According to HSE06-D3(BJ)//r2SCAN+rVV10, the reaction O-SiH3* + MeOH → O-SiH2(OMe)* + H2 (co-reactant's ligand exchange; following O-H* + SiH3(NiPr2) → O-SiH3* + HNiPr2; the grafted Si is bonded to one O of the surface) on α-cristobalite SiO2(101) with a single-silanol density of 4.9 nm⁻² (slab area 1.63 nm² per cell) has a computed gap of the thin slab with its surface states (before the step) of 7.51 eV, a highest occupied level of the slab (before the step, relative to vacuum) of -8.85 eV, a lowest unoccupied level of the slab (before the step, relative to vacuum) of -1.34 eV, a computed gap of the thin slab with its surface states (at the transition state) of 6.00 eV, a computed gap of the thin slab with its surface states (after the step, with any gaseous product gone) of 7.23 eV and a highest occupied level of the slab (after the step, with any gaseous product gone, relative to vacuum) of -8.30 eV. According to HSE06-D3(BJ)//r2SCAN+rVV10, the reaction SnCl3* → SnCl2* + Cl* (decomposition of an adsorbed fragment; the group's Cl moves to a surface Si atom that is three or more bonds from its site, and its Sn atom bonds to a surface Si atom that is three or more bonds from its site) at neighbouring atoms of two dimers in one row (Si-SnCl3 and Si-Cl) on otherwise clean Si(001)-2×1 (2.36 nm² cell) (remark: its k-points omit Γ, so the gap may be too wide; the surface rearranged as it relaxed) has a computed gap of the thin slab with its surface states (before the step) of 0.89 eV, a highest occupied level of the slab (before the step, relative to vacuum) of -5.27 eV and a lowest unoccupied level of the slab (before the step, relative to vacuum) of -4.37 eV.